compound	case	functional	remark	result
NiAl(110), terrace coverage 1.1 F/nm²	etch step *NiF + *F → NiF2(g) (the Ni is an adatom, and takes F from the terrace), 0.92 nm² supercell	rev-vdW-DF2//r²SCAN+rVV10	not checked against measurements; its electronic state is in doubt; the saddle may be that of another motion	activation energy 0.20 eV
H/Si(110) surface, H-covered everywhere but the reaction site	reaction Br* + H* → HBr(g) (recombinative desorption) at two bonded surface atoms (Si-Br and Ge-H), 1.25 nm² supercell	r²SCAN+rVV10	-	ΔE_ZPE of activation -0.07 eV; zero-point vibrational energy (ZPVE) correction to the reaction energy for forming the separated products -0.09 eV
β-Si3N4(0001) with surface densities of 6.0 nm⁻² for NH2 and 6.0 nm⁻² for NH	band of the symmetric C-H stretch of CH3 bonded to C (mixed with the antisymmetric C-H stretch of CH3 bonded to O; 2 modes per cell) at the reacting site after the step N-H* + Hf(MeCp)2Me(OMe) → N-Hf(MeCp)2(OMe)* + CH4, 1.5 nm² surface cell	rev-vdW-DF2	such values missed their lab check in r2SCAN+rVV10; the product may have lower forms	intensity-weighted mean harmonic frequency 2934 1/cm
amorphous In-Ga-Zn oxide (In:Ga:Zn = 1:1:4)	O atom (bonded to 1 In, 1 Ga and 1 Zn at 1.83 to 2.14 Å), defect-free, quenched sample 3	r²SCAN with semicore states	such values missed their lab check; a learned potential made the glass	nuclear quadrupole coupling constant C_Q of ¹⁷O 5.18 MHz
O-covered TiN(111) (1 ML O in the sites the next N layer would occupy), 1/3 of the O carrying H	reaction O-H* + HfCp2Me2 → O-Hf(C5H5)Me2* + CpH (HfCp2Me2 = bis(cyclopentadienyl)dimethylhafnium), surface cell area 0.93 nm²	RPBE//r²SCAN+rVV10	not checked against measurements	ΔEr for forming the adsorbed products from the non-interacting reactants 0.42 eV; overall reaction energy, separated reactants to separated products 0.23 eV; energy required to desorb the gaseous product -0.20 eV
hydroxylated m-ZrO2(-111) slab carrying 4.5 bridging OH per nm²	reaction O-H* + Zr(NMe2)4 → O-Zr(NMe2)3* + HNMe2 (Zr(NMe2)4 = tetrakis(dimethylamido)zirconium) at a full inhibitor layer of bis(dimethylamino)dimethylsilane (bound by SiMe2(NMe2)2 + H* → SiC4H12N* + C2H7N; 2.3 per nm²), less one molecule per cell,, surface cell area 1.33 nm²	r²SCAN+rVV10	-	QTAIM charge of the reacting H atom at the transition state 0.57 e; QTAIM charge of the reacting Zr atom at the transition state 2.44 e; QTAIM charge of the reacting N atom at the transition state -1.21 e
dissociation of adsorbed AlClI2 into AlI2* and Cl* on Al-terminated Al3Ti(110)	-	r²SCAN+rVV10//rev-vdW-DF2	this method puts whole depositions too far uphill	reaction energy with each species adsorbed separately 0.11 eV
Mo((CH3)3CN)2Cl2 adsorbed on Mo(110) precovered with 6.8 N per nm²	1.75 nm² cell	rev-vdW-DF2	this method missed its lab check on clean surfaces; the surface itself rearranges; the layer rearranges into a higher form than its reference, and a lower one may exist; it may split as it lands	E_ads (negative if bound) -3.33 eV
Sn_Se in free-standing monolayer 2H-MoSe2	-	r²SCAN+rVV10 with spin–orbit coupling	such values missed their lab check	charge-state transition level (+/0) referenced to the VBM -0.06 eV; charge-state transition level (+/0) under the CBM 1.52 eV; vacuum-referenced (+1/0) charge transition level -5.54 eV; charge-state transition level (0/−) referenced to the VBM 1.00 eV; charge-state transition level (0/−) under the CBM 0.47 eV; vacuum-referenced (0/-1) charge transition level -4.48 eV
amorphous In-Ga oxide (In:Ga = 1:2)	O atom (bonded to 3 Ga at 1.88 to 1.89 Å), defect-free, quenched sample 1	r²SCAN with semicore states	such values missed their lab check; a learned potential made the glass	nuclear quadrupole coupling constant C_Q of ¹⁷O 6.40 MHz
m-HfO2	B in an interstitial position (B_{i}), total magnetic moment 0 μB for q = +3 and 1 μB for q = +2, metastable configuration at q = +2	r2SCAN	one charge is never the lowest (negative U); the host also self-traps holes; such values missed their lab check	full width at half maximum of the emission band at 0 K for hole capture at charge +2 0.52 eV
unsupported w-ZnO(11-20) film (P6_3mc, 10 cation layers)	after adsorption of 3 HF per 29 Å² on each of the two surfaces	LDA on r²SCAN+rVV10 geometries	not checked against measurements	γ_surf (mean of both faces, relative to the crystal and free HF at 0 K) -1.44 J/m2; ΔE vs. bulk WZ (P63mc) + free HF at 0 K -261.6 meV per cation; [E(slab + n HF) − E(bare slab) − n E(HF)]/n -1.610 eV